Within r2SCAN+rVV10 shifted to the HSE06 gap, LiSeBr₄ (P1̄) is found to have an E_onset (direct absorption, α = 10/μm) of 1.12 eV and a limiting efficiency of a 0.5-micrometre-thick solar cell based on the direct absorption spectrum of 23.0 %.